orthorhombic CdHg3S2SeTe (space group Amm2, No. 38) was studied in Stillinger-Weber (force field), where its K0 equals 55 GPa.
orthorhombic MgHg2Se3 (1 0 0) (space group Imm2, No. 44) (film thickness 10.8 Å) was studied in HSEsol, where its electron affinity equals 4.44 eV.
A neutral missing P atom (site 1 of 2) in trigonal In3N2P (space group P3m1, No. 156) (36 atoms/cell) was studied in PBEsol, where its N(E) within ~0.4 eV of EF equals 0.120 states/eV per atom.
orthorhombic K2PtTe2 (space group Immm, No. 71) was studied in HSE06, where its calculated bandgap energy equals 1.54 eV.
Within TASK, a neutral missing Ba atom (next to 2 Ag and 1 Au) in rhombohedral Ba8AuAg3 (space group R-3m, No. 166) (24 atoms/cell) is found to have a N(E) within ~0.4 eV of EF of 0.895 states/eV per atom.
A (11-20) surface slab of ordered Hf0.5Ti0.5Ni (ca. 8 Å thick, in the ordered crystal's own setting, outermost Ni sites occupied by Co) was studied in PBEsol, where its vacuum work function equals 4.04 eV.
Within vdW-DF3-opt2, Ta2NbSb (space group P42/mmc) is found to have a N(E) within ~0.4 eV of EF of 0.590 states/eV per atom.
tetragonal Ba3Zr2O7 (space group I4/mmm, No. 139) was studied in PBEsol, where its calculated bandgap energy equals 3.14 eV.
Within HSE12s, rhombohedral Ta2Mo5 (10-11) (space group R-3m, No. 166) (film thickness 7.6 Å) is found to have a vacuum work function of 3.99 eV.
Within PBEsol, a substitutional Sb impurity at the Pb site in monoclinic CsKMgPb (space group Pm, No. 6) (1 of 12 replaced) is found to have a N(E) within ~0.4 eV of EF of 0.233 states/eV per atom.
A neutral Bi vacancy in PbBi2S4 (space group R-3m) (28-atom cell) was studied in HSE06 (remark: doubtful: a missing or small moment may come from starting with too little spin, or none), where its calculated HOMO-LUMO gap equals 0.000 eV.
Within HSE06, the (100) surface of Ti2ZnAl3 (space group Cmmm) (7.7 Å film) is found to have a N(E) within ~0.2 eV of EF of 0.334 states/eV per atom.